Calculated properties

Formula & Case & Method & Remark & Core-level Mo 3d5/2 binding energy (from the Fermi level, calibrated to one measured line) [eV] & Core-level Mo 3d5/2 binding-energy shift (relative to the substrate's own line) [eV] \\
\hline
half-monolayer (2×1) phase of O in triply coordinated sites on Mo(110) & surface Mo atom (bonded to 2 O and 10 Mo, and to F of the adsorbate; 1.2 Å below the adsorbate-free surface's top heavy atom; one of 2 alike) beside reacted MoF6 (split into F4Mo (on Mo and O) and 2 × F (on Mo)), coverage 0.89 per nm² & PBEsol ΔSCF on r2SCAN+rVV10 geometries & its lab check passed, but had no case like this; other products may be lower & 228.34 & 0.45 \\